Simulation summary

| Crystal | Space group | Case | Theory | Effective mass of electrons [mₑ] |
|---|---|---|---|---|
| NaLi2Bi3S6 | C2/m | +3% biaxial strain in the (010) plane, other dimensions held | GGA-PBE | 0.26 |